First-principles data

compound & symmetry & system & method & remark & result \\
\hline
triclinic Na$_{3}$LiH$_{4}$Se$_{4}$ & P1, no. 1 & - & r2SCAN+D3(BJ) & doubtful: it includes the strain energy of another functional's geometry & energy of mixing from LiHSe and NaHSe in the Cc structure 6.391 meV/atom \\
monoclinic CuAg$_{2}$C$_{3}$N$_{3}$SeS$_{2}$ & Cm, no. 8 & - & CAM-B3LYP & - & calculated band gap 5.86 eV \\
orthorhombic ScGaTe$_{3}$ & Cmc2$_{1}$, no. 36 & - & rVV10 & - & energy of formation -0.73 eV per atom \\
tetragonal K$_{2}$TeCl$_{4}$I$_{2}$ & I4/m, no. 87 & - & GGA-PBEsol & - & static permittivity 8.8 \\
LiNbO3-type zinc metagermanate & - & - & GGA-PBEsol & - & volume 9.6 Å³ per atom \\
RuPt3 & P4/mmm & - & GGA-PBEsol & doubtful & mean Fermi velocity 3.457 10⁵ m/s \\
Cu2HgGeS2Te2 & Fmm2 & +0.8% biaxial strain in the (010) plane & HSE & - & volume 24.7 Å³ per atom \\
orthorhombic SrMg$_{2}$O$_{3}$ & Immm, no. 71 & - & DD-RSH-CAM & - & calculated smallest direct gap 6.811 eV \\